| Compound | Space group | Case | Theory | Remark | Result |
|---|---|---|---|---|---|
| NiCu3 | Pmmn | - | r2SCAN | - | width of the energy range where the principal components of Re ε differ in sign 0.00 eV |
| aluminium nitride (AlN) | P42/mnm | titanium at the aluminum position (Ti(Al)) | r²SCAN with HSE06 band edges | - | acceptor ionization energy (0/−1) 5.11 eV; (0/−1) defect level below the bottom of the conduction band 0.09 eV |
| amorphous Zr59Ta36W5 | - | - | r2SCAN | a learned potential made the glass | tensile modulus 62.384 GPa |
| Zr2NiRuBi2 | I-42d | - | GW (G₀W₀@r²SCAN) | - | theoretical min. direct gap 0.92 eV; theoretical band gap including spin-orbit coupling 0.66 eV; theoretical smallest same-k valence-to-conduction gap with SOC 0.90 eV |